Simulation summary

r2SCAN+U+rVV10 run on TlCaFeCl5 [C2/c] finished: electron effective mass for density of states calculations = 17 m_e, conduction-band effective DOS at room temperature = 1.7e+21 per cm³, separation between the lowest conduction band and the next one of the same spin = 0.30 eV, hole effective mass mp* = 13 m_e, hole density-of-states effective mass = 8.6 m_e, NV (300 K) = 6.3e+20 per cm³
r2SCAN+rVV10 run on Rb2Y2SnS6 [C2/m] finished: EFG Vzz (Sn) = -2.41 ×10²¹ V/m², Sn-site field-gradient asymmetry parameter = 0.39
DFT-r2SCAN run on Ca2AgCuF8 [P-1] finished: μ_Ag = 0.58 Bohr magnetons, μ_Cu = -0.76 Bohr magnetons
DFT-r2SCAN run on tetragonal FeAlSi [I4mm, #107] finished: formation energy per atom = -0.2 eV/atom
DFT-r2SCAN run on monoclinic Na2BePH [P2_1/m, #11] finished: nearest-neighbour Be–H distance = 1.47 Å, nearest-neighbour Be–P distance = 2.10 Å, nearest-neighbour Na–H distance = 2.26 Å
DFT-r2SCAN run on Sr5InSi2 [I4/mcm] finished: formation energy per atom = -0.5 eV/atom
r2SCAN+rVV10 run on Pu2Cl3F [C2/m] finished: total spin magnetic moment with spin-orbit coupling = 11.72 μB per formula unit
r2SCAN+rVV10 run on Ag2PbPdCl8 [P2/m] finished: nearest-neighbour Pd–Cl distance = 2.37 Å, nearest-neighbour Ag–Cl distance = 2.60 Å, nearest-neighbour Pb–Cl distance = 2.78 Å
r2SCAN+U run on Fe4O3F5 [P-1] finished: calculated bandgap = 1.1 eV
r2SCAN+U+rVV10 run on NiTa2F12 [P-1] finished: stiffness coefficient c11 = 46.4 GPa, stiffness coefficient c12 = 14.6 GPa, stiffness coefficient c13 = 12.0 GPa, stiffness coefficient c22 = 71.2 GPa, stiffness coefficient c23 = 17.7 GPa, stiffness coefficient c33 = 40.1 GPa
DFT-r2SCAN run on Mn6AlGe [P4/mmm] finished: Mn 3d partial density of states at the Fermi level per eV per Mn atom = 0.48, Al 3p partial density of states at the Fermi level per eV per Al atom = 0.25, Ge 4s partial density of states at the Fermi level per eV per Ge atom = 0.018, Ge 4p partial density of states at the Fermi level per eV per Ge atom = 0.18
DFT-HSE06 run on usovite-type Ba2CaCuFe2F14 finished: calculated lowest direct bandgap = 5.18 eV
r2SCAN+U run on orthorhombic RbNpSbO6 [Imma, #74] finished: magnitude of the Np spin magnetic moment with spin-orbit coupling = 0.97 Bohr magnetons
DFT-r2SCAN run on orthorhombic Ca4Ag3In [Pmm2, #25] finished: formation energy per atom = -0.3 eV/atom
DFT-r2SCAN run on orthorhombic Sr2Pd6AsTe [Pmmn, #59] finished: DOS at the Fermi level = 0.34 per eV per atom
DFT-HSE06 run on cubic Ba2UCmO6 [Fm-3m, #225] finished: calculated bandgap = 3.9 eV
DFT-r2SCAN run on triclinic K2ZnSb(SH)S3 [P-1, #2] finished: E(VB) − E(VB−1) = 0.00 eV
DFT-r2SCAN run on monoclinic Y6CP2 [P2_1/c, #14] finished: Y 4d orbital occupancy per atom = 2.0, C 2p orbital occupancy per atom = 3.3, barycentre of the filled part of the C 2p band referenced to the Fermi energy = -2.28 eV, P 3p orbital occupancy per atom = 3.9, barycentre of the filled part of the P 3p band referenced to the Fermi energy = -3.44 eV
r2SCAN+rVV10 shifted to the HSE06 gap run on Li2In2GeSe6 [Cc] finished: long-wavelength refractive index = 2.45, optical dielectric constant = 6.01, refractive index at 589 nm = 2.64, birefringence Δn at long wavelengths = 0.061, birefringence at 589 nm = 0.084, E_onset (direct absorption, α = 1/μm) = 2.73 eV
DFT-r2SCAN run on trigonal CsKPtF6 [P-31c, #163] finished: r2SCAN band gap without spin-orbit coupling = 3.45 eV
DFT-r2SCAN run on orthorhombic Fe3RhIr [Cmcm, #63] finished: magnitude of the Rh spin magnetic moment with spin-orbit coupling = 1.11 Bohr magnetons, magnitude of the Ir spin magnetic moment with spin-orbit coupling = 0.96 Bohr magnetons, total spin magnetic moment with spin-orbit coupling = 11.46 μB per formula unit
DFT-r2SCAN run on Sr4AlGe3 [Pmm2] finished: stiffness coefficient c11 = 85.4 GPa, stiffness coefficient c12 = 22.8 GPa, stiffness coefficient c13 = 18.0 GPa, stiffness coefficient c22 = 78.4 GPa, stiffness coefficient c23 = 22.0 GPa, stiffness coefficient c33 = 70.9 GPa
r2SCAN+rVV10 run on PbFCl-type barium fluoroiodide finished: pressure derivative of the band gap = -82.4 meV/GPa, calculated volume deformation potential of the band gap aV = 2.79 eV, calculated direct-gap volume deformation potential aV = 2.79 eV, K = 33.8 GPa [experiment: bulk modulus 47 GPa]
DFT-r2SCAN run on rhombohedral Zn4MnSe5 [R3m, #160] finished: average volume per atom = 23 Å³/atom
DFT-r2SCAN run on inverse spinel zinc orthostannate [Imma, #74] finished: electron effective mass for density of states calculations = 0.25 m_e, conduction-band effective DOS at room temperature = 3.1e+18 per cm³, energy of the next conduction band above the lowest one = 3.32 eV, hole effective mass mp* = 2.3 m_e, hole density-of-states effective mass = 6.2 m_e, NV (300 K) = 3.9e+20 per cm³
DFT-r2SCAN run on tetragonal Pd4AgZn5 [P4/mmm, #123] finished: ρλ product along the least favorable axis = 12.8 ×10⁻¹⁶ Ω m²
DFT-r2SCAN run on orthorhombic NiCu5Au6 [Immm, #71] finished: free-carrier plasma energy without interband screening = 6.99 eV, smallest principal value of unscreened ħω_p = 6.80 eV, localized surface plasmon resonance quality factor −ε1/ε2 at 633 nm = 1.0, fraction of incident sunlight absorbed by an opaque specimen = 26 %, daylight transmittance of a 10 nm film = 35 %, hyperbolic window width = 0.00 eV
DFT-r2SCAN run on NdScGe [I4/mmm] finished: formation energy per atom = -0.8 eV/atom
r2SCAN shifted to the HSE06 gap run on monoclinic lithium metazirconate finished: refractive index at 589 nm for light polarized almost perpendicular to the bc plane = 1.92, refractive index nb at 589 nm = 1.94, principal refractive index at 589 nm (axis inclined 6° to c) = 1.99
r2SCAN+U run on triclinic BaCuP2O7 [P-1, #2] finished: mean Ba Bader volume = 23.6 Å^3, mean Cu Bader volume = 10.3 Å^3, mean P Bader volume = 2.8 Å^3, mean O Bader volume = 14.7 Å^3
r2SCAN+rVV10 run on K3PaU2As6 [C2/m] finished: nearest-neighbour U–As distance = 2.83 Å, nearest-neighbour Pa–As distance = 2.85 Å, nearest-neighbour K–As distance = 3.37 Å
r2SCAN+rVV10 run on Rb2TlMg2Br7 [I4/mmm] finished: EFG Vzz (Rb) = -1.13 ×10²¹ V/m², Rb-site field-gradient asymmetry parameter = 0.00, Rb NQCC (absolute value) = 3.66 MHz, highest zero-field quadrupole resonance frequency of the Rb nuclei = 1.83 MHz, EFG Vzz (Tl) = 0.53 ×10²¹ V/m², Tl-site field-gradient asymmetry parameter = 0.00